Task: estimate the DFT-HSE06 result for an Ag substitutional on In in Pd$_{7}$In (space group No. 225) (on 1 of 4 sublattice sites).
Answer: ΔE$_{sub}$ 2.2 eV

Q: What does HSEsol give for the (11$\bar{2}$0) WMoCrC$_{3}$ surface (space group No. 156) (film 7.1 angstroms in thickness)?
A: The density of electronic states g(E) within roughly 0.2 eV on either side of the Fermi level is 0.306 states/eV per atom.

Q: What does GAM give for a Ge substitutional on Sb in FrMnSb (space group No. 129) (on 1 of 8 sublattice sites) (remark: doubtful: it includes the strain energy of another functional's geometry)?
A: The ΔE$_{sub}$ is 1.4 eV.

Task: estimate the DFT-PBEsol result for Rb substituting for Ba in Ba2BiTaO6 (space group R-3) (1 in 6) (remark: doubtful).
Answer: total spin magnetic moment of the cell 0.299 μB and largest atomic spin magnetic moment 0.021 μB

Q: What does DFT-r2SCAN give for a (11-20) film of TiRhGe (about 9 Å thick (on the ordered crystal's own axes), with Co for the outermost Rh) (remark: doubtful)?
A: The work function φ is 4.3 eV.

Task: estimate the DFT-PBEsol result for a W substitutional on Al in 3R-copper aluminum oxide (on 1 of 13 sublattice sites) (remark: doubtful: two programs disagree under PBEsol).
Answer: largest atomic spin magnetic moment 1.484 μB

Task: estimate the DFT-PBEsol result for BeCdSi$_{2}$P$_{4}$ (space group No. 82).
Answer: electron effective mass m* 0.34 m_0

Q: What does AM05 give for Pt$_{4}$CoCuAl$_{6}$ (space group No. 139)?
A: The calculated electronic band gap is 0.0 eV.

Q: What does MEAM (force field) give for the (010) CoCu$_{3}$ surface (space group No. 12) (film 6.1 angstroms in thickness)?
A: The specific surface energy is 1.5 J/m2.

Task: estimate the DFT-PBEsol result for the (11$\bar{2}$0) ordered Cs$_{0.5}$Rb$_{0.5}$LaO$_{2}$ surface (space group No. 187) (film 9.3 angstroms in thickness).
Answer: calculated lowest direct band-gap energy E$_{dir}$ 1.719 eV

Task: estimate the DFT-PBEsol result for the (100) RhCo$_{8}$ surface (space group No. 139) (film 3.7 angstroms in thickness).
Answer: specific surface energy 2.8 J/m2

Q: What does DFT-HSE06 give for a neutral Zn self-interstitial in ordered Cd$_{0.4}$Zn$_{0.6}$S$_{0.4}$Se$_{0.6}$ (space group No. 44) (supercell size: 30 atoms, reference: pure elements) (remark: doubtful: it includes the strain energy of another functional's geometry)?
A: The E$_{form}$ is 2.8 eV.

Q: What does DFT-PBEsol give for Ba$_{2}$AgIn$_{7}$ (space group No. 115)?
A: The density of electronic states g(E) within roughly 0.4 eV on either side of the Fermi level is 0.376 states/eV per atom.

Task: estimate the DFT-PBEsol result for the (001) Fe$_{5}$Ni$_{6}$Ge surface (space group No. 71) (film 10.5 angstroms in thickness).
Answer: magnetic moment per atom 1.4 Bohr magnetons per atom

Q: What does DFT-r2SCAN give for Zr$_{6}$TeSe$_{5}$ (space group No. 189)?
A: The incompressibility is 118 GPa.

Q: What does MACE-MPA-0 (machine-learned potential) give for a La substitutional on Ca in Ca$_{2}$TeF$_{2}$ (space group No. 139) (on 1 of 10 sublattice sites)?
A: The ΔE$_{sub}$ is 0.6 eV.

Task: estimate the SCAN result for Ga$_{16}$TaTe$_{15}$ (space group No. 156).
Answer: density of electronic states g(E) within roughly 0.4 eV on either side of the Fermi level 0.160 states/eV per atom

Task: estimate the DFT-r2SCAN result for AuCu$_{2}$GaS$_{4}$ (space group No. 121).
Answer: density of electronic states g(E) within roughly 0.4 eV on either side of the Fermi level 0.577 states/eV per atom

Q: What does DFT (LDA) give for As substituting for P (site 1 of 3) in Ce2Fe12P7 (space group P-6) (1 in 14) (remark: doubtful: it includes the strain energy of another functional's geometry)?
A: The ΔE$_{sub}$ is 1.7 eV.

Q: What does DFT-r2SCAN give for a C atom occupying a B lattice site in Sc2Rh5CuB2 (space group #127) (1 out of 8)?
A: The ΔE$_{sub}$ is 1.8 eV.

Task: estimate the DFT-PBEsol result for a neutral Ge vacancy (9-fold site) in Sc5Ge3 (space group Fmmm) (32-atom cell).
Answer: density of electronic states g(E) within roughly 0.4 eV on either side of the Fermi level 1.142 states/eV per atom

Q: What does DFT-r2SCAN give for a Eu substitutional on La in monoclinic lanthanum tantalate (on 1 of 4 sublattice sites)?
A: The total spin magnetic moment of the cell is 6 μB and the largest atomic spin magnetic moment is 5.963 μB.

Q: What does DFT (LDA) give for the (100) ordered HgSe$_{0.5}$Te$_{0.5}$ surface (space group No. 115) (film 6.7 angstroms in thickness)?
A: The conduction band minimum below the vacuum level is 4.6 eV.

Q: What does DFT-HSE06 give for ordered Cd$_{0.25}$Hg$_{0.5}$Zn$_{0.25}$S (space group No. 121)?
A: The calculated largest eigenvalue gap in the neighborhood of the Fermi level is 1.373 eV and the calculated E$_{LUMO}$ − E$_{HOMO}$ is 1.373 eV.